{"formula": "AuKSe(010) surface", "sg": "No. 63", "case": "8.1 Å film", "xc": "optPBE-vdW", "electron affinity [eV]": 2.76}
{"formula": "TiTaSb", "sg": "I4/mmm", "case": "(001) surface, 14.3 Å film", "xc": "BEEF-vdW", "vacuum work function [eV]": 3.74}
{"formula": "ScBi2SbSe6", "case": "P substituting for Se (site 2 of 6) in a sheet, 1 in 24", "xc": "HISS", "remark": "doubtful", "ionisation energy [eV]": 6.36}
{"formula": "ZrGeO₄", "sg": "No. 88", "case": "substitutional Ni impurity at the Zr site (NiZr), 1 in 4", "xc": "DFT-HSE06", "calculated widest band gap in the vicinity of the Fermi level [eV]": 3.402, "calculated energy of the lowest unoccupied state relative to the highest occupied state [eV]": 1.892}
{"formula": "BaB₆(311) surface", "sg": "No. 221", "case": "3.8 Å film", "xc": "HSE12s", "remark": "doubtful: it includes the strain energy of another functional's geometry", "surface energy [J/m2]": 2.06}
{"formula": "ordered Hf₀.₆Zr₀.₄N", "sg": "No. 8", "xc": "DFT-r2SCAN", "DOS near EF (about ±0.4 eV) [states/eV per atom]": 0.314}
{"formula": "L12 Co₃Ta", "xc": "DFT-HSE06", "calculated band-gap energy [eV]": 0.00}
{"formula": "Sc2Ge", "sg": "P4/nmm", "case": "(001) surface, 22.3 Å film", "xc": "DFT-PBEsol", "vacuum work function [eV]": 3.11}